Within HSE06, W-on-Ga substitutional defect near the amorphous Al2O3/amorphous InGa3Zn2O8 heterointerface (interface 1, depth 0.6 Å into a-InGa3Zn2O8, 4 oxygen neighbors) (remark: one site in one model; one charge is only metastable; the glass itself may hold the carrier; includes a wider rearrangement of the stack; a lower state of another sort isn't counted; not converged with the cell's size) is found to have a +3/+2 CTL referenced to the VBM of amorphous InGa3Zn2O8 of 3.51 eV, a thermodynamic transition level (+3/+2), energy below the conduction band minimum of amorphous InGa3Zn2O8 of -0.65 eV, a +3/+2 CTL referenced to the VBM of amorphous Al2O3 of 3.25 eV, a thermodynamic transition level (+3/+2), energy below the conduction band minimum of amorphous Al2O3 of 2.18 eV, a +3/+1 CTL referenced to the VBM of amorphous InGa3Zn2O8 of 3.35 eV and a thermodynamic transition level (+3/+1), energy below the conduction band minimum of amorphous InGa3Zn2O8 of -0.49 eV.
Within TASK, interstitial O atom in the vicinity of the a-HfO2/a-InGa3Zn2O8 interface (1.0 Å from interface 2 inside amorphous InGa3Zn2O8, coordinated by 1 Hf + 1 In + 2 O in the +2 charge state and by 2 Hf + 1 In in the -2 state) (remark: one site in one model; the defect moves or rebonds away from this site; not converged with the cell's size; the same calculation in HSE06 missed its lab check) is found to have a 0/-2 CTL referenced to the VBM of amorphous InGa3Zn2O8 of 1.31 eV.